When Ga₈C (gallium carbide) (C2) is calculated with r²SCAN, the energy of formation is 0.03 eV per atom. We ran r²SCAN on CaNF (P1̄) and found that its energy of formation is -2.36 eV per atom. We ran r²SCAN on MgZrO3 (R-3) and found that its energy of formation is -3.36 eV per atom. We ran r²SCAN on BiAlO4 (I41md) and found that its energy of formation is -1.84 eV per atom.